clean Rh(111) surface, C atom (bonded to 3 H and O) of intact adsorbed SiMe3(OMe), surface coverage 1.01 nm⁻² by PBEsol ΔSCF on r²SCAN+rVV10 geometries (remark: its lab check passed, but had no case like this) → BE(C 1s) relative to the Fermi edge with single-line experimental calibration 285.76 eV
PtAl2 in Fm-3m, (310) surface by rev-vdW-DF2 (remark: not checked against measurements) → specific surface energy 1.8 J/m^2
hexagonal InN, Ga_{In}, charge state 0, defect concentration 1×10²⁰ cm⁻³, orientational average by HSE06 (partly with r²SCAN force constants) + T-matrix and Boltzmann transport (remark: the same calculation in r2SCAN missed its lab check) → κL at 200 K 130 W/m·K, κL at 400 K 62.7 W/m·K, κL at 600 K 41.4 W/m·K
Pt grown pseudomorphically on Nb(100), θ = 1 ML by r²SCAN+rVV10 → vacuum level relative to the Fermi level 4.90 eV, min. distance, first deposited layer to substrate niobium atoms 2.67 Å, net atomic charge from Bader analysis, per first-layer atom -1.01 e, absolute Hirshfeld spin moment per atom of the top layer 0.00 Bohr magnetons, top-layer εd relative to EF -2.96 eV
zinc-blende GaP, V_{Ga}, charge -1, spin 1, about C3v symmetry, nucleus: Ga with 4 P at 2.33 to 2.39 Å, 4.44 Å from the atom with the most spin, mean of 3 alike by PBEsol on HSE06 geometries → net unpaired spin inside the atomic Voronoi polyhedron 0.006 electrons
the reaction PtF6* + Si* → PtF5* + SiF* on Si-terminated PtSi(011) (axes b < a < c) by harmonic transition-state theory on r²SCAN+rVV10//rev-vdW-DF2 (remark: the same calculation in rev-vdW-DF2 missed its lab check on barriers; the surface itself rearranges; DFT didn't follow the whole path) → log10 k_fwd (s⁻¹ per site, unit coverages) at 200 °C 2.5, log10 k_fwd (s⁻¹ per site, unit coverages) at 300 °C 4.2, log10 k_fwd (s⁻¹ per site, unit coverages) at 400 °C 5.4, log10 of the reverse rate constant in s⁻¹ at 300 °C, per site at unit coverages -15.1
(Ga, Ta) co-doped rutile TiO2 with 3 Ga and 3 Ta on Ti sites in 8 formula units, single SQS, zero stress, space group Imm2, ideal rutile axes with a ≤ b by LDA (remark: the same calculation in PBEsol on the r2SCAN+rVV10 structure missed its lab check) → ε∞,aa 5.49, high-frequency relative permittivity ε∞ in the b direction 5.49, electronic (ion-clamped) permittivity along c 5.95
thermal ALD of CuAl2 on Al-terminated θ-CuAl2(001) from [CuCl]3, then Al(C2H5)3, doses: 10 Pa for 2 s then 100 Pa for 10 s, with 5 s purges by a mean-field microkinetic model on RPBE//rev-vdW-DF2 (worse than guessing on published processes) (remark: this model missed its lab check; growth from the precursor alone may be false; saturation is unsure, as dense layers rebuild the surface; self-limited growth, off the film's composition) → net Al GPC at 100 °C 0.00 atoms/nm², net Cu GPC at 100 °C 4.7 atoms/nm², net Al GPC at 200 °C 0.00 atoms/nm², net Cu GPC at 200 °C 2.7 atoms/nm², net Al GPC at 300 °C 0.00 atoms/nm², net Cu GPC at 300 °C 0.28 atoms/nm²
Si on W's site in amorphous W2C, mean over sites by PBEsol on r²SCAN geometries (remark: not checked against measurements; a learned potential made the glass) → substitution energy with bulk Si and bulk W as reference states 0.46 eV
gas-phase dissociative ionization e⁻ + 2-C5F8 → CF3CCCF2CF2⁺ + F + 2 e⁻, parent molecule: octafluoro-2-pentyne by ωB97M-V//ωB97X-D3(BJ) → Eth (thermochemical, 0 K) 14.19 eV
SiMe3(NMe2) adsorbed on Si(100)-(2×1), with one Cl on each dimer atom, intact molecule, surface coverage 0.85 nm^-2 by r²SCAN+rVV10 → E_def,surf 0.00 eV, adsorbate contribution to the deformation energy 0.00 eV, interaction energy between the deformed adsorbate and the deformed surface -0.46 eV, Ec^nl contribution to E_ads -0.31 eV
N_O in low-density a-InGaZnO4 (5.24 g/cm³), on a host O site, original nearest neighbours Zn (1.86 Å), Zn (1.89 Å) and In (2.05 Å) by DD-PBE0 (remark: a learned potential made the glass; not checked against measurements, and a related check on crystals missed; one site in one model) → E_CBM - E(-/+) 1.51 eV, E(-/+) - E_VBM 2.33 eV
Ge-doped stepped Mo(321) (one dopant atom on the Mo site 0.7 Å below the surface) by RPBE on rescaled rev-vdW-DF2 geometries (remark: the same calculation in rev-vdW-DF2 missed its lab check on pure metals) → energy to replace one molybdenum atom with germanium using the elemental solids as reservoirs -1.33 eV, segregation energy relative to the equivalent site 4.0 Å below the surface (negative if this site is favored) -1.51 eV
bare C54-TiSi2(001) versus amorphous HfO2 with 6.7 OH per nm², initial uptake of tetrakis(dimethylamido)hafnium after the inhibitor pyridine (100 Pa; a full layer wherever it stays), precursor at 10 Pa by transition-state theory on optB88-vdW//r²SCAN+rVV10 (no better than guessing on published processes) (remark: r2SCAN+rVV10 missed its lab check on sticking probabilities; first steps on ideal surfaces, not a film's selectivity; one patch of a glass that a learned potential made; the slab has a lower form; this approach missed its lab check on selectivity; uptake on TiSi2(001) is rough) → log10 of the uptake rate ratio, TiSi2(001) versus HfO2, 150 °C -29.3, log10 of the uptake rate ratio, TiSi2(001) versus HfO2, 250 °C -25.8, log10 of the uptake rate ratio, TiSi2(001) versus HfO2, 350 °C -23.4
HfCl4 adsorbed on AlN(0001) with OH on 3/4 of the top Al atoms and H2O on the remaining 1/4, coverage 1.00 per nm², reacted: split into HfCl3 (on O) and Cl (unbound), 1 Hf-Cl bond opened by r²SCAN+rVV10 (remark: not checked against measurements; the slab has an unscreened polarization field; the surface is metastable, as it has a lower form; other products may be lower) → energy of reactive adsorption from the gas phase, negative for exothermic adsorption -2.51 eV
(0001)-oriented wurtzite Al0.67Sc0.33N between short-circuited titanium-terminated TiN(111) electrodes, 8 cation planes thick, ordered alloy with zigzag chains of the rarer cation, rock-salt TiN strained to fit the film, abrupt single-domain model, with 1 N added for each outermost cation at its top interface, polarized toward the top interface by LDA on r²SCAN+rVV10 geometries (remark: not checked against measurements; the electrode is strained by up to 5.6%) → ΔΦBn (top interface, vs. stoichiometric interface) 0.25 eV
beta-Si3N4 in P63/m, Sc on Si's site, net spin 1 μB at charge 0 and 0 μB at charge -1 by r²SCAN (remark: such values missed their lab check) → effective phonon energy ħΩ in charge state 0, along the 0/-1 configuration coordinate 42 meV, reorganisation energy λ for q = -1, starting at the q = 0 equilibrium geometry 0.53 eV, S (q = -1, from the q = 0 geometry) 6.4, effective phonon energy ħΩ in charge state -1, along the 0/-1 configuration coordinate 67 meV, full width at half maximum of the emission band at 0 K for electron capture at charge 0 0.58 eV
clean W(110) surface, (dimethylamino)dimethyl(3,3,3-trifluoropropyl)silane adsorbed, A = 1.13 nm², P = 10 Pa by transition-state theory on rev-vdW-DF2//r²SCAN+rVV10 (remark: this method missed its lab check on desorption) → log10 of the equilibrium fractional coverage of the molecular (non-dissociated) precursor state at 250 °C, ignoring its reactions -4.6
hydroxylated monoclinic HfO2(-111), with 2.3 terminal OH and 2.3 bridging OH per nm², etch step *Hf + *OH + HBr(g) → *Hf-Br + H2O(g) (HBr turning OH into H2O), 1.31 nm² cell by rev-vdW-DF2//r²SCAN+rVV10 (remark: not checked against measurements; no saddle was found; the barrier from the intact adsorbed state is unknown) → effective barrier including desorption, defined as the largest rise from any state to a later state 1.08 eV
aqueous oxidation of the Si-Si bond of Si(GeH3)2(OH)-SiH3 (a cluster model of SiGe) by peracetic acid, 3 additional explicit water molecules, 1 M etchant, stepwise oxidation by ωB97M-V/C-PCM//B3LYP-D4 (remark: this method missed its lab check; the change with temperature is unreliable) → log10 of the pseudo-first-order Eyring rate constant per bond in s⁻¹ at 80 °C and 1 mol/L etchant -4.0
H at the Σ13 (320)[001] symmetric tilt grain boundary in fcc Cu, one solute atom per 0.69 nm² by r²SCAN (remark: only its sign was checked against measurements) → change in Griffith work of interfacial separation per solute atom (Rice-Wang, negative if embrittling), solute at the energetically preferred site on either fracture surface -0.46 eV, segregation-induced change in ideal work of fracture per unit area, solute at its most stable site on either fracture surface -0.11 J/m^2
dried a-SiO2 slab with a free OH coverage of 1.4 nm⁻² and strained Si exposed at the surface, F atom (in F2Hf; bonded to Hf; one of 2 alike) of reacted HfF4 (split into F2Hf (on O) and 2 × F (on Si)), surface coverage 0.69 nm⁻² by HSE06 ΔSCF on r²SCAN+rVV10 geometries (remark: not checked against measurements; one small patch, and a learned potential made the glass; the surface is metastable, as it has a lower form; other products may be lower) → ΔEB(F 1s) relative to Hf-bonded F in HfF4 gas -1.70 eV
chlorine interstitial (Cl_i) in a-In-Ga-Zn-O with In:Ga:Zn = 4:2:3, at a site where it rests at charge -1 as a chloride ion, with Cl bonded to Zn at 2.61 Å, In at 2.61 Å, In at 2.87 Å, In at 2.90 Å, Fermi level at the conduction band minimum, against ½Cl2 by DD-PBE0 (remark: a learned potential made the glass; not checked against measurements; one site in one model) → ΔEf (charge -1) -0.84 eV
zinc-blende CdS, W_{i}, using elemental reference phases for the atomic chemical potentials by r²SCAN with HSE06 band edges (remark: a lower state may be missing; not checked against measurements) → formation energy for EF in the middle of the band gap 4.02 eV, stable charge state q at midgap EF 2 e
the first transition state in the aqueous cleavage of the Si-Si bond of SiH2F-SiH3 (a cluster model of silicon) by HF, 3 further explicit waters, etchant at 1 mol/L, associative path; at this point: Si-F forms by B3LYP-D4/C-PCM → Si–Si(leaving group) distance 2.345 Å, magnitude of the unstable-mode frequency 67 cm-1, Si···F distance for the bond being formed 2.412 Å, ∠(forming bond, bond to LG) 77 °
3-layer stack of BN in Ab Bc Ca stacking, sites labeled bottom to top, uppercase for anions, external vertical field D/ε0, upward taken as positive, frozen geometry, potential in the vacuum above minus that below, external linear potential removed by rev-vdW-DF2 (remark: not checked against measurements) → potential step under an external out-of-plane electric field of -2 V/nm -981.3 mV, potential step under an external out-of-plane electric field of -1 V/nm -353.7 mV, potential step under an external out-of-plane electric field of -0.4 V/nm 22.8 mV, potential step under an external out-of-plane electric field of 0 V/nm 274.0 mV, potential step under an external out-of-plane electric field of 0.4 V/nm 525.3 mV, potential step under an external out-of-plane electric field of 1 V/nm 902.4 mV
fluorine-modified amorphous Al2O3 (bare starting surface, 7.2 substitutions/nm², each replacing one O with 2 F), reaction O(surface) + 2 HF(g) → 2 F(surface) + H2O(g), 1.11 nm² supercell by RPBE//r²SCAN+rVV10 (remark: not checked against measurements; a rebuilt layer, which a real surface needn't reach; one patch of a glass that a learned potential made; the slab may be too thin) → mean differential reaction energy over the range from zero to this coverage -1.52 eV, average reaction energy from 5.4 per nm² to this coverage -0.86 eV
adsorbate-free cubic-phase TaN(100) with structural distortion, C atom (bonded to 3 H and Si, and to Ta of the surface; one of 2 alike) of intact adsorbed SiMe3(NHSiMe3), surface coverage 0.65 nm⁻² by r²SCAN on r²SCAN+rVV10 geometries (remark: the thin slab distorts; the surface is metastable, as it has a lower form; at best metastable, as a reacted form is lower) → Bader charge on C in the ground state -0.76 e, initial-state C 1s CLS range over like atoms (max − min) 0.15 eV
a-In–Ga–Zn–O with cation ratio In:Ga:Zn = 5:1:6, In atom (bonded to 5 O; 3.23 Å from the defect) at an O vacancy holding two H (charge +2; as one H on metal and a hydroxyl; the missing O was bonded to 1 In, 1 Ga and 1 Zn; nearest metals Zn at 1.7 Å, Ga at 2.0 Å, In at 2.8 Å, Zn at 3.3 Å and Zn at 3.3 Å) by LAK on r²SCAN geometries (remark: such values missed their lab check, which had only other elements; a learned potential made the glass) → nuclear quadrupole interaction constant C_Q(¹¹⁵In) 186 MHz
gas-phase dissociative ionization e⁻ + SnMe2(NMe2) → SnMe(NMe2)⁺ + CH3 + 2 e⁻ by r²SCAN-D4//ωB97X-D3(BJ) (remark: not checked against measurements) → Eth (thermochemical, 0 K) 8.49 eV
the gas-phase dissociation SiF(NH3) → SiF + NH3 by B2GP-PLYP-D3(BJ)//ωB97X-D3(BJ) (remark: not checked against measurements) → D_0 0.74 eV
gas-phase adduct of RhCl(CO)2 with HI preceding protonolysis to RhI(CO)2 and HCl, spin singlet by ωB97M-V//ωB97X-D3(BJ) (remark: not checked against measurements) → relative enthalpy ΔH at 298 K (isolated reactants taken as zero) -76.0 kJ/mol